First-principles data

PBE0-D3(BJ) gives gaseous TaF4(NMe2) a shortest Ta-F distance, centre to ligand of 1.869 Å, a max. Ta-F bond length (central atom to ligand) of 1.881 Å, a d(Ta-N), centre to ligand of 1.937 Å, a q(Ta) of the central atom, IAO of 2.10 e and a central-atom Ta charge from Bader charge analysis of 3.11 e. scalar-relativistic MP2 predicts that a single gas-phase pair of neutral Zr and Tl atoms (lowest electronic state found, head-on collision, by centre-of-mass energy) (remark: not checked against measurements; lacks spin-orbit coupling, which matters here) has a r_min(E = 10 eV) of 1.836 Å, a r_min(E = 30 eV) of 1.558 Å and a r_min(E = 100 eV) of 1.245 Å. BEEF-vdW + harmonic transition-state theory on rescaled rev-vdW-DF2 geometries and vibrations gives inward hopping of H at the Al termination of RuAl(100) (1.4 H atoms/nm², from its most stable site up to 2.15 Å deep to that 2.15 to 4.3 Å deep, no tunneling) (remark: not checked against measurements; has an imaginary mode, so a lower structure may lie near) a lg(k/s⁻¹) at 200 °C of 9.2, a lg(k/s⁻¹) at 300 °C of 9.5 and a lg(k/s⁻¹) at 400 °C of 9.7. r²SCAN+rVV10 gives one Ar atom in borophosphosilicate glass with three B and two P to 14 Si (modelled as Si28B6P4O75) (at one cell's bottleneck, in a ring of 5 Si, 1 B, 1 P and 7 O atoms, centred 2.04 Å from the nearest atom of the undisturbed glass, closest contact Ar to O 2.60 Å) (remark: not checked against measurements; the glass is a bond-switching model) a permeation barrier (highest point on the lowest-barrier path through the glass, relative to the free gas) of 0.98 eV, an E_a for diffusion (highest transition state on the easiest route through the glass vs. the most stable site) of 1.17 eV and a zero-point contribution to the permeation barrier of 0.03 eV. ωB97M-V//ωB97X-D3(BJ) gives the gas-phase dissociative electron attachment e⁻ + TiBr3 → TiBr2⁻ + Br (remark: not checked against measurements; unsure, as CCSD(T) disagrees; a ground state's spin is unsure) a minimum energy thermochemically required for the reaction at 0 K of 2.14 eV. r²SCAN+rVV10 gives the band of the N-H stretch of hydrogen-bonded NH2 bonded to Si (one mode per cell) at the reacting site after the step N-H* + Hf(NMe2)4 → N-Hf(NMe2)3* + HNMe2 on β-Si3N4(0001) with NH2 and NH coverages of 6.0 and 6.0 nm⁻² (1.5 nm² cell) (remark: such values missed their lab check in r2SCAN+rVV10; the product may have lower forms; rough for a hydrogen-bonded group) a band position with Morse anharmonic correction of 3206 cm-1. r²SCAN+rVV10 predicts that the etch step (*O)2SiF2 + CH3F(g) → (*O)SiF3 + *OCH3 (CH3F breaking the Si-O back bond; once the site has reacted with 1 HF) on a-SiO2 surface with OH coverage of 4.1 nm⁻² (at the Si that starts bonded to F at 1.57, F at 1.58, O at 1.60 and O at 1.61 Å, whose 1.61 Å bond breaks, 1.45 nm² cell) (remark: one patch of a glass that a learned potential made; one site of one small amorphous model; the surface is metastable, as it has a lower form) has a ZPE correction to E_a (adsorbed state → TS) of -0.05 eV, a ΔE_ZPE of the transition state vs. separated reactants of -0.01 eV, a ZPE correction to E_ads (before reaction) of 0.04 eV and a zero-point vibrational energy (ZPVE) contribution to the reaction energy from isolated reactants to product of 0.05 eV. optB88-vdW//r²SCAN+rVV10 predicts that the reaction CHO2* → CHO* + O* at a full inhibitor layer of HCOOH (bound by HCOOH → CHO2* + ½ H2; 7.2 per nm²) on pristine Mo(110) (1.54 nm² cell) (remark: r2SCAN+rVV10 missed its lab check on layers' densities and losses) has a barrier height of 1.69 eV. PBE0-D3(BJ)//ωB97X-D3(BJ) gives the gas-phase dissociative ionization e⁻ + InH2(hmds) → InH(hmds) + H⁺ + 2 e⁻ (hmds: bis(trimethylsilyl)amido) (remark: not checked against measurements) a minimum energy thermochemically required for the reaction at 0 K of 16.47 eV. r2SCAN predicts that the O(i)–Sn(Ga) pair in monoclinic GaInO4Zn [P2/m, monoclinic] (Ga and Zn ordered in rows, charge -1) (remark: such values missed their lab check) has a mean initial-state O 1s binding energy shift of 2 atoms at 3.1 Å from the defect centre, relative to the pristine crystal of -0.54 eV, an O 1s XPS binding energy shift from the pristine host (initial-state approximation, one atom 3.3 Å away from the defect center) of -1.05 eV, an O 1s XPS binding energy shift from the pristine host (initial-state approximation, one atom 4.4 Å away from the defect center) of -0.84 eV and an O 1s XPS binding energy shift from the pristine host (initial-state approximation, one atom 5.5 Å away from the defect center) of -0.87 eV. r2SCAN predicts that Ge substituting for As at the (110) antiphase boundary in cubic AlAs [F-43m, cubic] (after sliding sideways from the ideal structure, charge -1) has a d_min(Ge–X) at the site nearest the fault plane, X = any neighboring atom of 2.443 Å and a d_NN(Ge) far from the fault of 2.413 Å. HSE06 on r²SCAN+rVV10 geometries gives wurtzite AlN with Y on 33.3% of the cation sites ((0001) film at +1% biaxial strain, one quasi-random Al32Y16N48 cell) (remark: this method missed its lab check) a computed band gap (counting any defect levels) of 3.84 eV.